Simulation summary

formula, case, method, remark, result
4H-silicon carbide, "Cl at the C position, at the h site of C, total magnetic moment 0 μ_B for q = +1 and 1 μ_B for q = 0", DD-r2SCAN, the spin is unsure, (+1/0) CTL above the VBM 2.59 eV; donor ionization energy (+1/0) 0.91 eV
monoclinic hafnium oxide, "complex formed by interstitial H and C at the O position, O sublattice position coordinated by 3 Hf atoms, mean separation 2.08 Å, total spin magnetization 1 μB (charge state +2), 0 μB (charge state +1)", HSE06, it has rearranged away from the named sites; one charge is never the lowest (negative U), (+2/+1) CTL above the VBM 2.45 eV; (+2/+1) CTL below the CBM 3.27 eV